Formula	System	Theory	Remark	Gibbs energy barrier at 25 °C (largest rise from the reactants or any minimum reached first) [kJ/mol]	Log10 of the Eyring rate per bond in s⁻¹ (25 °C, 1 mol/L of etchant)
aqueous cleavage of the Si-C bond of Si(OH)3-CH2NH2 (a cluster model of a low-k film, as made or after a plasma) by acid hydrolysis with H3O⁺	3 further explicit waters, etchant at 1 mol/L, associative path	DLPNO-CCSD(T)/CBS//B3LYP-D4 plus ωB97M-V/SMD solvation	this method missed its lab check	165.8	-16.3